DFT results

According to r²SCAN+rVV10, a 4-atom molybdenum nucleus on the clean monoclinic WO3(001) surface (most stable structure located, not reacted with the substrate) (remark: this method missed its lab check; an atom lies within the surface; may include a change of the surface itself; includes a change of depth between the clusters; rests on an intact structure that is metastable against reacting with the surface) has a dissociation energy for loss of one atom as an isolated adatom of -0.38 eV.
According to rev-vdW-DF2, Pt_6 supported on β-Si3N4 (10-10) with 4.5 NH2 per nm² and 4.5 NH per nm² (most stable structure located, not reacted with the substrate) (remark: the same calculation in r2SCAN+rVV10 missed its lab check; an atom lies within the surface; may include a change of the surface itself; a lower flat form between the capping groups may have been missed; rests on an intact structure that is metastable against reacting with the surface; the flat form isn't level) has a dissociation energy for loss of one atom as an isolated adatom of 2.03 eV.
According to GGA-PBEsol, a 6-atom Cu cluster on the bare InP(110) surface (most stable structure located, not reacted with the substrate) (remark: the same calculation in r2SCAN+rVV10 missed its lab check; an atom lies within the surface; may include a change of the surface itself; includes the cost of raising sunken adatoms to the surface; includes a change of depth between the clusters; the intact adatom is only metastable; rests on an intact structure that is metastable against reacting with the surface; the flat form isn't level) has a dissociation energy for loss of one atom as an isolated adatom of 0.99 eV.
According to GGA-PBEsol, Fe_3 on hydroxylated monoclinic HfO2(-111) (2.3 terminal, 2.3 bridging OH per nm²) (most stable structure located, not reacted with the substrate) (remark: the same calculation in r2SCAN+rVV10 missed its lab check; may include a change of the surface itself; rests on an intact structure that is metastable against reacting with the surface) has a dissociation energy for loss of one atom as an isolated adatom of 1.73 eV.
According to r²SCAN+rVV10, Cu_5 on clean Ge(100)-p(2×2) with buckled dimers (most stable structure located, not reacted with the substrate) (remark: this method missed its lab check; an atom lies within the surface; may include a change of the surface itself; includes the cost of raising sunken adatoms to the surface; includes a change of depth between the clusters; rests on an intact structure that is metastable against reacting with the surface) has a dissociation energy for loss of one atom as an isolated adatom of 0.02 eV.
According to r²SCAN+rVV10, a supported Pd_6 cluster on W(110) with a half-monolayer (2×1) adlayer of O in 3-fold hollows (most stable structure located, not reacted with the substrate) (remark: this method missed its lab check; a larger cell may hold a lower, longer shape; rests on an intact structure that is metastable against reacting with the surface; the flat form isn't level) has a dissociation energy for loss of one atom as an isolated adatom of 0.10 eV, a fragmentation energy, N → 4 + 2 atoms, both fragments adsorbed of -0.30 eV and a fragmentation energy, N → 3 + 3 atoms, both fragments adsorbed of -2.05 eV.
At the GGA-PBEsol level, a 4-atom Pd cluster on bare Si(100), with buckled dimers (p(2×2)) (lowest form found, unreacted with the surface) (remark: the same calculation in r2SCAN+rVV10 missed its lab check; an atom lies within the surface; may include a change of the surface itself; includes the cost of raising sunken adatoms to the surface; the intact adatom is only metastable; rests on an intact structure that is metastable against reacting with the surface; the flat form isn't level) shows a dissociation energy for loss of one atom as an isolated adatom of 0.47 eV.
At the rev-vdW-DF2 level, a 5-atom Cu cluster on bare Si0.5Ge0.5(100), with buckled dimers (p(2×2)) (lowest form found, unreacted with the surface) (remark: the same calculation in r2SCAN+rVV10 missed its lab check; an atom lies within the surface; includes a change of depth between the clusters; rests on an intact structure that is metastable against reacting with the surface) shows a dissociation energy for loss of one atom as an isolated adatom of 0.49 eV and a fragmentation energy, N → 3 + 2 atoms, both fragments adsorbed of 0.48 eV.
At the GGA-PBEsol level, Re_5 cluster on monolayer WS2 (most stable structure located, not reacted with the substrate) (remark: the same calculation in r2SCAN+rVV10 missed its lab check; the intact adatom is only metastable; rests on an intact structure that is metastable against reacting with the surface) shows a dissociation energy for loss of one atom as an isolated adatom of 4.24 eV.